First-principles data

At the TASK level, oxygen vacancy with incorporated hydrogen near the interface between amorphous SiO2 and the amorphous InGaZnO4 beneath it (1.6 Å from interface 1 on the amorphous SiO2 side) (remark: one site in one model; shallow levels aren't counted; the passivant doesn't stay bonded at the defect) shows a stable charge with the Fermi level at the VBM of amorphous InGaZnO4 of 3 e and a stable charge with the Fermi level at the CBM of amorphous InGaZnO4 of 1 e. According to TASK, near-interfacial V_O in an amorphous Al2O3/InGaZnO4 bilayer, both layers amorphous (2.4 Å from interface 1 on the amorphous InGaZnO4 side) (remark: one site in one model; shallow levels aren't counted; a nearby site is lower; a lower state of another sort isn't counted; a lower structure may be missing) has a stable charge with the Fermi level at the VBM of amorphous InGaZnO4 of 2 e and a stable charge with the Fermi level at the CBM of amorphous InGaZnO4 of 0.00 e.